DFT results

crystal  space group  functional  remark  total magnetic moment per atom [μ_B/atom]
FeFrO6Pb2  Pm  r²SCAN+U  -  0.00
Ce2In  P63/mmc  r2SCAN  the magnetic order is undecided  0.02
C2KLaO6  Pmc21  PBE  -  0.00
Cl2Mg  Fm-3m  PBE  -  0.00
Cl2Hf7N6O4  P-3m1  PBE  -  0.00
BrCu  Pa-3  r²SCAN+D4  -  0.00
P2S6Zn2  R-3  r2SCAN  -  0.00
KMgMnSb2  I-4m2  r2SCAN  -  0.80
NiSi2Ta2  Immm  r2SCAN  -  0.00
cubic CoSe2  -  r2SCAN  -  0.33
AlPt2Sc  Cmcm  PBE  -  0.00
CuF7V  Imma  r²SCAN+U  -  0.00
Dion–Jacobson CsLaO7Ta2  -  r²SCANh  -  0.00
AsLa5Pb3  P63/mcm  r2SCAN  -  0.00
Co4Ge2Y  P42/mnm  PBEsol  -  0.00
Ac2AlSn  Fm-3m  r2SCAN  -  0.00
BaAc2SeF6  P-3m1  r²SCANh  -  0.00
MnIr2  P4/mmm  r2SCAN  -  0.00
AuCsS3  P21/c  r²SCAN+rVV10  -  0.00
AgC2Cs  P42/mmc  r²SCAN+rVV10  -  0.00
CuFe2AuTe4  I-42m  r2SCAN  -  0.00
Fe3MnNiO8V  P-1  r²SCAN+U  -  0.14
Sb3Sc5  P63/mcm  PBEsol  the magnetic order is undecided  0.05
Ba2Be2Lu2O7  R-3m  PBE  -  0.00